Computed values

When AlGaInO6Sc [Cm, No. 8] is calculated with HSE06, the theoretical smallest direct gap is 4.381 eV.
We ran PBEsol on AgAuZn6 [R-3m, No. 166] and found that its D(E) averaged from about 0.2 eV below to about 0.2 eV above EF is 0.173 states/eV per atom.